{"compound": "rhombohedral YNi4GaAl2", "space_group": "R-3m, rhombohedral", "system": "(10-10) facet, thickness t = 4.6 Å", "method": "HSEsol", "work function [eV]": 4.0}
{"compound": "hexagonal PbZnSe2", "space_group": "P6_3mc, hexagonal", "system": "bismuth replacing lead (BiPb), site fraction 1/8", "method": "HSE", "calculated widest gap near the Fermi level [eV]": 0.980, "calculated gap between filled and empty levels [eV]": 0.000}